Zn2CuAg [I-4m2, #119] by PET-MAD-S 1.6 (machine-learned potential) => heat of formation -0.04 eV per atom
K2Cd3SnP4 [Cm], (010) surface, 8.6 Å film by DFT-PBEsol => ionization potential (IP) 4.23 eV
Ti3Co2Au3 [P-62m], Cd substituting for Au, 1 in 9 by DFT-r2SCAN => lattice parameter a 6.862 angstrom, unit-cell edge length c 2.941 angstrom, mean dopant-site bond length (CN = 12) 2.865 angstrom, change in cell volume per atom 0.740 %
Ti5In2Bi [I4/mmm], (100) surface, 10.4 Å film by r2SCAN+rVV10 => surface energy γ 1.59 J/m^2
ordered InP0.375Sb0.625 [P4mm, #99], S(P) center (site 1 of 3), 1 of 6 replaced by DFT-HSE06 => density of states within about 0.4 eV of the Fermi energy 0.319 states/eV per atom
Nb2Sr2O7(110) surface [C2/m, #12], film 5.6 angstroms in thickness by DFT-r2SCAN => surface energy γ 0.65 J/m^2
Sn2Co [I4/mcm, #140], Pd(Co) center, 1 of 8 replaced by DFT-HSE06 (remark: doubtful: it includes the strain energy of another functional's geometry) => substitution energy -1.55 eV
rocksalt CdO(001) surface, film 16.5 angstroms in thickness by DFT-PBEsol => optical absorption of the free-standing film at λ = 589 nm 6.223 %, optical absorption of the free-standing film at λ = 193 nm 21.17 %
ordered SnS0.5Se1.5 [P1, #1] by HSE06+D3(BJ) => theoretical largest gap near EF 1.351 eV, theoretical energy separation between the highest filled and lowest empty states 1.351 eV
Zn6S3Se2Te [P3m1, #156], neutral V(S) center (site 2 of 3), 36-atom cell, chemical potentials of the pure elements by DFT-PBEsol => defect formation enthalpy ΔHf 3.60 eV
BiRh4Sr2Sb3 [C222, #21], As(Sb) center (5-fold site), 1 of 9 replaced by DFT-PBEsol => substitution energy -0.08 eV
ZnMoZrHf [F-43m, #216] by DFT-r2SCAN => lattice parameter a 6.646 angstrom, density 9.754 g/cm3, average nearest-neighbor distance ⟨dNN⟩ 2.878 angstrom, closest atom–atom distance 2.878 angstrom
V2TiC2(010) surface [Immm, #71], film 4.0 angstroms in thickness by MS-PBEl => vacuum work function 3.73 eV
Sn2Au2Sr3(001) surface [C2/m, #12], film 22.7 angstroms in thickness by DFT-r2SCAN => average nearest-neighbor distance ⟨dNN⟩ 3.000 angstrom, separation of the film's two opposite outermost atomic planes 20.65 angstrom, closest atom–atom distance 2.708 angstrom
ordered ZnS0.5Se0.375Te0.125 [Pmm2, #25], neutral V(Zn) center (site 5 of 5), 32-atom cell, chemical potentials of the pure elements by DFT-PBEsol => defect formation enthalpy ΔHf 3.41 eV
Sc2SnO2 [I4/mmm], (100) surface, 7.1 Å film by SG4 => surface energy γ 0.84 J/m^2